According to MGGAC, substitutional Pt on the Fe site (Pt_Fe) in YFe₂SiP in #107 (1 in 10) has a DOS near EF (about ±0.4 eV) of 0.462 states/eV per atom. At the DFT (PBEsol) level, layered perovskite potassium tetrafluoronickelate(II) (remark: not the ground state) shows a maximum local spin moment of 1.652 μB. In the lab, it shows an ordered moment of 2 μB (K2NiF4 type, for Ni). At the HSE06 hybrid DFT level, TaNb₂Ru₅(100) surface in #55 (8.1 Å film) shows a DOS near EF (about ±0.2 eV) of 0.438 states/eV per atom. At the r2SCAN+SOC level, TaMo₃(100) surface in #129 (9.5 Å film) shows an E_vac − EF of 3.96 eV. At the rev-vdW-DF2 level, Sr₂PdAuIn₄(010) surface in #38 (6.8 Å film) (remark: doubtful: it includes the strain energy of another functional's geometry) shows a surface energy σ of 0.91 J m⁻². According to HSE06 hybrid DFT, Pt₂AuCu(112̄0) surface in #194 (5.5 Å film) (remark: doubtful: it includes the strain energy of another functional's geometry) has a surface energy σ of 1.80 J m⁻². According to B3LYP, substitutional Mo on the As site (Mo_As) in Cu₃As₂O₈ in #2 (1 in 4) (remark: not the ground state; doubtful) has a calculated largest spacing between adjacent energy levels near the Fermi level of 1.160 eV and a calculated HOMO-LUMO energy gap ΔEHL of 1.160 eV. According to HSE06+D3(BJ), a neutral S-on-Sn antisite (site 3 of 3) in Sn3GeSSe7 in P3m1 (48-atom cell) has a calculated largest spacing between adjacent energy levels near the Fermi level of 0.797 eV and a calculated HOMO-LUMO energy gap ΔEHL of 0.797 eV. According to DFT (PBEsol), a neutral In-on-P antisite defect (In_P) (site 5 of 5) in In₂Al₃P₅ in #8 (30-atom cell) has a calculated largest spacing between adjacent energy levels near the Fermi level of 0.545 eV and a calculated HOMO-LUMO energy gap ΔEHL of 0.000 eV. According to PET-MAD-S 1.6 (machine-learned potential), a neutral N monovacancy (V_N) in TaWCN in #187 (32-atom cell, from the pure elements) has a defect formation energy of 2.28 eV. At the r2SCAN meta-GGA level, the (010) surface of Al2Si2O7 in P21/c (9.3 Å film) shows a surface energy σ of 1.20 J m⁻². According to r2SCAN meta-GGA, MgGaAs in C2 has a lattice parameter a of 7.862 Å, a length of lattice vector b of 4.545 Å, a lattice constant c of 7.937 Å, a ρ_calc of 4.173 g/cm3, an avg. NN distance rNN of 2.559 Å and a lattice parameter β (conventional cell) of 108.5 °. According to DFT (PBEsol), Cu₂ZnHg₃B₂Se₈ in #5 has a formation energy from the elements of -0.20 eV per atom. According to DFT (PBEsol), substitutional Nb on the Mo site (Nb_Mo) (site 2 of 4) in TiMo₇ in #123 (1 in 28) has a DOS near EF (about ±0.4 eV) of 0.576 states/eV per atom. According to MACE-MPA-0 (machine-learned potential), Zr3US4Se4 in Pm has a mixing energy relative to USSe and ZrSSe in the Pnma structure of 23.72 meV/atom. According to WC, substitutional Nb on the In site (Nb_In) in Cu3Au-type Pt₃In (1 in 8) (remark: doubtful: it includes the strain energy of another functional's geometry) has a substitution energy E_sub of -2.11 eV. According to MACE-MPA-0 (machine-learned potential), substitutional Al on the Mo site (Al_Mo) in a sheet of molybdenum ditelluride (1 in 12) has a substitution energy E_sub of 1.53 eV. According to TM, substitutional C on the N site (C_N) in ScHfN₂ in #194 (1 in 16) has a DOS near EF (about ±0.4 eV) of 0.257 states/eV per atom. According to SevenNet-l3i5 (machine-learned potential), TaWGe₂Si₂(110) surface in #123 (9.3 Å film) has a surface energy σ of 1.25 J m⁻². At the DFT-LDA level, Cd₂GeSiP₄ in #82 shows a calculated VBM–CBM gap of 1.22 eV. At the HSE06 hybrid DFT level, Ga substituting for Pt in Ir2Pt in I4/mmm (1 in 9) shows a DOS near EF (about ±0.4 eV) of 0.778 states/eV per atom. At the optB86b-vdW level, a neutral Cu-on-Sn antisite (next to 3 Au and 3 In) in AuCuIn2Sn4 in P3m1 (32-atom cell, from the pure elements) (remark: doubtful: it includes the strain energy of another functional's geometry) shows a defect formation energy of 0.41 eV. At the PBEsol+SOC level, MgTaRh2 in P4/mmm shows a Debye temperature from elastic constants of 300.2 K. At the r2SCAN meta-GGA level, a neutral Pb monovacancy (V_Pb) (site 2 of 2) in CsNaPb₂Br₆ in #146 (40-atom cell, from the pure elements) shows a defect formation energy of 4.12 eV.